Computed values

a-InGaZnO4, Ga atom (neighbours O at 1.81, 1.83, 1.86 and 1.90 Å; nearest metal Zn at 2.93 Å; 3.64 Å from the defect) at interstitial H (charge +1; as a hydroxyl; nearest metals In at 2.6 Å, In at 2.7 Å, Ga at 3.0 Å, Ga at 3.0 Å and Zn at 3.4 Å) by LAK ΔSCF on r2SCAN geometries (remark: not checked against measurements; a learned potential made the glass; without the cell's charged background, about 0.2 eV higher per unit of positive charge) → Ga 2p core-level shift (CLS) from the mean Ga binding energy in the pristine film -0.11 eV